First-principles data

r2SCAN gives a cobalt atom occupying a rhodium lattice site in cubic Nb3Rh [Pm-3n, No. 223] (1/8 substitution) a substitution energy E_sub of 1.27 eV.

LDA gives Mn substituting for V in VW2 [I4/mmm] (1 in 9) (remark: doubtful: it includes the strain energy of another functional's geometry) a substitution energy E_sub of 0.61 eV.

SevenNet-l3i5 (machine-learned potential) gives a phosphorus atom occupying an oxygen lattice site (next to 2 Ir and 1 Mg) in orthorhombic MgIrO4 [Pnc2, No. 30] (1/16 substitution) a substitution energy E_sub of 0.94 eV.

rVV10 predicts that a bismuth atom occupying a selenium lattice site in rhombohedral Te2Se [R3m, No. 160] (1/16 substitution) has a substitution energy E_sub of 0.56 eV.

r2SCAN+SOC predicts that a hafnium atom occupying a titanium lattice site (site 2 of 4) in tetragonal Ti9NbZn2 [P4/mmm, No. 123] (1/18 substitution) (remark: doubtful: it includes the strain energy of another functional's geometry) has a substitution energy E_sub of 0.21 eV.

PET-OMat-S (machine-learned potential) gives substitutional yttrium (12-fold site) in A15 Cr (1/32 substitution) a substitution energy E_sub of 4.32 eV.

HSE06 gives a platinum atom occupying a cobalt lattice site in tetragonal Ru3CoAl4 [P4/mmm, No. 123] (1/4 substitution) a substitution energy E_sub of -2.11 eV.

r2SCAN gives a lithium atom occupying a titanium lattice site in tetragonal Ti2C [I41/amd, No. 141] (1/16 substitution) (remark: doubtful: it includes the strain energy of another functional's geometry) a substitution energy E_sub of 2.58 eV.

rMS-RPBEl gives Ba substituting for La in La2Pt6PdB [R-3m] (1 in 8) (remark: doubtful: it includes the strain energy of another functional's geometry) a substitution energy E_sub of 1.51 eV.

PBEsol predicts that Sr substituting for Ca (site 1 of 3) in Ca6Si2O [P21/c] (1 in 24) has a substitution energy E_sub of 0.30 eV.

MACE-MPA-0 (machine-learned potential) gives a nickel atom occupying a platinum lattice site in L12-ordered Fe3Pt (1/8 substitution) a substitution energy E_sub of 0.60 eV.

PET-OMat-S (machine-learned potential) predicts that Mn substituting for Mg in MgCN2 [R-3m] (1 in 8) has a substitution energy E_sub of 2.47 eV.

r2SCAN predicts that a phosphorus atom occupying a nitrogen lattice site (site 2 of 3) in rhombohedral Ti3VCN3 [R3m, No. 160] (1/12 substitution) has a substitution energy E_sub of 3.28 eV.

r2SCAN+D3(BJ) predicts that a tin atom occupying an antimony lattice site in triclinic Ga4P3Sb [P1, No. 1] (1/4 substitution) has a substitution energy E_sub of 0.90 eV.

HSE06 gives a palladium atom occupying a titanium lattice site in L12 TiAl3 (1/8 substitution) a substitution energy E_sub of 0.05 eV.

PBEsol predicts that a phosphorus atom occupying a sulfur lattice site (site 6 of 8) in monoclinic CdZn7S8 [Pm, No. 6] (1/16 substitution) has a substitution energy E_sub of 2.23 eV.

HSE06 gives a zirconium atom occupying a tantalum lattice site (6-fold site) in hexagonal Ta3ZnC2 [P63/mmc, No. 194] (1/24 substitution) (remark: doubtful: it includes the strain energy of another functional's geometry) a substitution energy E_sub of -0.47 eV.

SG4 gives Pb substituting for As in β-As2Te3 [R-3m] (1 in 14) (remark: doubtful: it includes the strain energy of another functional's geometry) a substitution energy E_sub of 0.12 eV.

r2SCAN+D3(BJ)-ATM predicts that N substituting for O (site 2 of 2) in TaV2MoO6 [P1] (1 in 18) (remark: doubtful: it includes the strain energy of another functional's geometry) has a substitution energy E_sub of 2.53 eV.

PBEsol gives a phosphorus atom occupying a sulfur lattice site (next to 1 Cd and 3 Mg) in triclinic Mg3Cd4S4Se3 [P1, No. 1] (1/8 substitution) a substitution energy E_sub of 3.12 eV.

r2SCAN predicts that a silicon atom occupying a gallium lattice site (9-fold site) in cubic Gd4PdGa12 [Im-3m, No. 229] (1/24 substitution) (remark: doubtful: it includes the strain energy of another functional's geometry) has a substitution energy E_sub of 0.44 eV.

r2SCAN+rVV10 predicts that a cobalt atom occupying an iron lattice site (site 2 of 2) in triclinic LiFeO3 [P1, No. 1] (1/6 substitution) (remark: not the ground state; doubtful: it includes the strain energy of another functional's geometry) has a substitution energy E_sub of 1.59 eV.

TM predicts that an arsenic atom occupying a sulfur lattice site in stannite Ag2CdSnS4 (1/16 substitution) (remark: doubtful: it includes the strain energy of another functional's geometry) has a substitution energy E_sub of 1.46 eV.

r2SCAN predicts that an oxygen atom occupying a nitrogen lattice site (site 1 of 3) in triclinic HfTi5N5 [P-1, No. 2] (1/15 substitution) has a substitution energy E_sub of -1.58 eV.

PBEsol predicts that an antimony atom occupying a selenium lattice site (next to 1 Cu and 2 In) in tetragonal CuIn4AlSe8 [P-42m, No. 111] (1/16 substitution) has a substitution energy E_sub of 1.41 eV.

HSE06+D3(BJ) gives a chromium atom occupying a molybdenum lattice site (site 1 of 2) in trigonal WTiMo2S8 [P3m1, No. 156] (1/6 substitution) a substitution energy E_sub of 1.92 eV.

HSE06 gives O substituting for N (site 1 of 6) in YSc3In2N6 [P3m1] (1 in 24) (remark: doubtful: it includes the strain energy of another functional's geometry) a substitution energy E_sub of -2.79 eV.

PBEsol predicts that a copper atom occupying a zinc lattice site (site 1 of 6) in monoclinic Mg2Zn6S7Se [Cm, No. 8] (1/12 substitution) has a substitution energy E_sub of 1.71 eV.

r2SCAN+rVV10 gives a lead atom occupying an indium lattice site in tetragonal InGa4BAs6 [P-4m2, No. 115] (1/4 substitution) a substitution energy E_sub of 1.62 eV.

PBEsol gives a lutetium atom occupying a scandium lattice site (site 2 of 3) in trigonal Sc3HfC2Sb2 [P3m1, No. 156] (1/12 substitution) a substitution energy E_sub of 0.22 eV.

r2SCAN gives a molybdenum atom occupying a ruthenium lattice site in tetragonal Ti4RuNi3 [P4/mmm, No. 123] (1/4 substitution) a substitution energy E_sub of 0.98 eV.

LDA gives a chlorine atom occupying a selenium lattice site (site 3 of 3) in trigonal SbSe [P-3m1, No. 164] (1/24 substitution) (remark: doubtful: it includes the strain energy of another functional's geometry) a substitution energy E_sub of -0.23 eV.